Calculated properties

Q: What does PET-MAD-S 1.6 (machine-learned potential) give for RaPbSe2 [R-3m]?
A: The Hill shear modulus is 22.09 GPa, the E_VRH is 56.10 GPa, the elastic stiffness c11 is 70.00 GPa, the elastic stiffness c12 is 24.14 GPa, the elastic stiffness c13 is 29.05 GPa and the elastic stiffness c33 is 61.51 GPa.

Task: estimate the MACE-MPA-0 (machine-learned potential) result for CaPdAs₂O₆ [R3].
Answer: Hill shear modulus 21.63 GPa, E_VRH 58.33 GPa, elastic stiffness c11 114.7 GPa, elastic stiffness c12 58.96 GPa, elastic stiffness c13 40.63 GPa and elastic stiffness c33 82.08 GPa

Task: estimate the PET-OMAD-S (machine-learned potential) result for CdZn4Te5 [Imm2].
Answer: Hill shear modulus 20.79 GPa, E_VRH 54.26 GPa, VRH Poisson's ratio 0.305, vL (polycrystal) 3.586 km s⁻¹, polycrystalline shear wave velocity 1.899 km s⁻¹ and Debye temperature ΘD from the average sound velocity 205.3 K

Q: What does rVV10 give for Ag₂Au₂TeSe [Cmm2]?
A: The Hill shear modulus is 11.14 GPa, the E_VRH is 29.51 GPa, the maximum phonon frequency at Γ (simulation cell) is 204.4 cm-1, the VRH Poisson's ratio is 0.325, the vL (polycrystal) is 2.248 km s⁻¹ and the polycrystalline shear wave velocity is 1.145 km s⁻¹.

Experimentally, ZnO (P63mc) has a Young's modulus of 116 GPa (ceramic, 298 K, 1.8% porosity). Experimentally, ZnO (hexagonal, P63mc) has a shear modulus of 45 GPa (polycrystal, 293 K).
Q: What does DFT (PBEsol) give for rock-salt ZnO?
A: The Hill shear modulus is 69.30 GPa, the E_VRH is 185.1 GPa, the elastic stiffness c11 is 257.5 GPa, the elastic stiffness c12 is 152.0 GPa and the elastic stiffness c44 is 83.15 GPa.

Q: What does PET-OMat-S (machine-learned potential) give for CsRbZn₂Sb₂ [P-3m1]?
A: The Hill shear modulus is 16.44 GPa, the E_VRH is 39.73 GPa, the elastic stiffness c11 is 67.60 GPa, the elastic stiffness c12 is 17.39 GPa, the elastic stiffness c13 is 5.12 GPa and the elastic stiffness c33 is 31.87 GPa.

Task: estimate the MACE-MPA-0 (machine-learned potential) result for HgPt₃Al₈ [Pm-3m].
Answer: Hill shear modulus 39.90 GPa, E_VRH 105.9 GPa, elastic stiffness c11 141.8 GPa, elastic stiffness c12 82.36 GPa, elastic stiffness c44 48.58 GPa and VRH Poisson's ratio 0.327

Q: What does DFT (PBEsol) give for Ag₂ICl [P4/mmm]?
A: The Hill shear modulus is 11.93 GPa, the E_VRH is 33.19 GPa, the maximum phonon frequency at Γ (simulation cell) is 153.1 cm-1, the VRH Poisson's ratio is 0.391, the vL (polycrystal) is 3.178 km s⁻¹ and the polycrystalline shear wave velocity is 1.345 km s⁻¹.

Q: What does SevenNet-0 (machine-learned potential) give for TiNbC [Cm] (remark: doubtful: the cell is unstable against strain in DFT)?
A: The Hill shear modulus is 64.71 GPa, the E_VRH is 172.2 GPa, the VRH Poisson's ratio is 0.331, the vL (polycrystal) is 6.468 km s⁻¹, the polycrystalline shear wave velocity is 3.252 km s⁻¹ and the Debye temperature ΘD from the average sound velocity is 452.4 K.

Task: estimate the PET-OMAD-S+D3(BJ) (machine-learned potential) result for Mg₃Ta₂O₈ [R-3m].
Answer: Hill shear modulus 55.50 GPa, E_VRH 145.6 GPa, elastic stiffness c11 181.8 GPa, elastic stiffness c12 124.5 GPa, elastic stiffness c13 70.33 GPa and elastic stiffness c33 266.5 GPa

Task: estimate the PET-OMat-S (machine-learned potential) result for PtHgF₆ [R-3].
Answer: Hill shear modulus 10.97 GPa, E_VRH 28.76 GPa, elastic stiffness c11 36.55 GPa, elastic stiffness c12 10.52 GPa, elastic stiffness c13 25.13 GPa and elastic stiffness c33 50.74 GPa

Task: estimate the PET-OMAD-S (machine-learned potential) result for YScP2 [R-3m].
Answer: Hill shear modulus 60.42 GPa, E_VRH 148.6 GPa, elastic stiffness c11 167.6 GPa, elastic stiffness c12 46.58 GPa, elastic stiffness c13 61.09 GPa and elastic stiffness c33 150.6 GPa

Task: estimate the PET-MAD-S 1.6 (machine-learned potential) result for MgIn₂Se₂S₂ [P1].
Answer: Hill shear modulus 16.42 GPa, E_VRH 42.01 GPa, maximum phonon frequency at Γ (simulation cell) 338.9 cm-1, MgIn₂Se₄–MgIn₂S₄ mixing energy (I-4 endmembers as reference) 2.038 meV per atom, VRH Poisson's ratio 0.279 and vL (polycrystal) 3.590 km s⁻¹

Q: What does EAM (force field) give for TiPtPd₂ [Cmcm]?
A: The Hill shear modulus is 42.38 GPa, the E_VRH is 118.2 GPa, the VRH Poisson's ratio is 0.394, the vL (polycrystal) is 4.467 km s⁻¹, the polycrystalline shear wave velocity is 1.870 km s⁻¹ and the Debye temperature ΘD from the average sound velocity is 251.9 K.

Q: What does PET-OMat-S (machine-learned potential) give for BeMn₃Se₄ [R3m] (remark: not the ground state)?
A: The Hill shear modulus is 16.17 GPa, the E_VRH is 43.63 GPa, the elastic stiffness c11 is 67.52 GPa, the elastic stiffness c12 is 31.24 GPa, the elastic stiffness c13 is 36.67 GPa and the elastic stiffness c33 is 97.29 GPa.

Task: estimate the PET-MAD-S 1.6 (machine-learned potential) result for K₂NaLiTe₂ [P-4m2].
Answer: Hill shear modulus 11.34 GPa, E_VRH 28.60 GPa, elastic stiffness c11 38.70 GPa, elastic stiffness c12 7.42 GPa, elastic stiffness c13 14.47 GPa and elastic stiffness c33 29.73 GPa

Q: What does DFT (PBEsol) give for CsCuS [Cmcm]?
A: The Hill shear modulus is 7.01 GPa, the E_VRH is 18.61 GPa, the VRH Poisson's ratio is 0.327, the vL (polycrystal) is 2.646 km s⁻¹ and the polycrystalline shear wave velocity is 1.341 km s⁻¹.

Q: What does PET-OMat-S (machine-learned potential) give for Pb₃HgS₄ [P4/mmm]?
A: The Hill shear modulus is 24.01 GPa, the E_VRH is 62.71 GPa, the elastic stiffness c11 is 81.99 GPa, the elastic stiffness c12 is 47.16 GPa, the elastic stiffness c13 is 29.60 GPa and the elastic stiffness c33 is 107.4 GPa.

Task: estimate the SevenNet-l3i5 (machine-learned potential) result for RhNiSi2 [P4mm] (remark: doubtful: it relaxed to a cell whose proportions differ from the given one's by over 8%).
Answer: Hill shear modulus 44.03 GPa, E_VRH 121.4 GPa, elastic stiffness c11 219.0 GPa, elastic stiffness c12 208.5 GPa, elastic stiffness c13 113.2 GPa and elastic stiffness c33 214.5 GPa

Task: estimate the PET-OMAD-S (machine-learned potential) result for HfZr₃ [Pmm2].
Answer: Hill shear modulus 34.15 GPa, E_VRH 91.07 GPa, VRH Poisson's ratio 0.334, vL (polycrystal) 4.027 km s⁻¹, polycrystalline shear wave velocity 2.012 km s⁻¹ and Debye temperature ΘD from the average sound velocity 238.9 K

Task: estimate the SevenNet-0 (machine-learned potential) result for YScGa₂O₄Se₂ [I4mm].
Answer: Hill shear modulus 32.38 GPa, E_VRH 86.46 GPa, maximum phonon frequency at Γ (simulation cell) 569.9 cm-1, YGaO₂Se–ScGaO₂Se mixing energy (P4mm endmembers as reference) -3.687 meV per atom, VRH Poisson's ratio 0.335 and vL (polycrystal) 5.135 km s⁻¹

Task: estimate the SevenNet-0 (machine-learned potential) result for RbLi₂Bi [Pmmn].
Answer: Hill shear modulus 9.77 GPa, E_VRH 24.40 GPa, maximum phonon frequency at Γ (simulation cell) 351.4 cm-1, VRH Poisson's ratio 0.249, vL (polycrystal) 2.655 km s⁻¹ and polycrystalline shear wave velocity 1.534 km s⁻¹

Task: estimate the DFT (PBEsol) result for Ag2GaBSe4 [I-4].
Answer: Hill shear modulus 16.10 GPa, E_VRH 44.87 GPa, elastic stiffness c11 95.88 GPa, elastic stiffness c12 61.76 GPa and elastic stiffness c13 59.95 GPa

Q: What does PET-MAD-S 1.6 (machine-learned potential) give for RbLi₂VO₄ [I-42m]?
A: The Hill shear modulus is 21.83 GPa, the E_VRH is 57.87 GPa, the elastic stiffness c11 is 90.34 GPa, the elastic stiffness c12 is 58.51 GPa, the elastic stiffness c13 is 29.48 GPa and the elastic stiffness c33 is 86.80 GPa.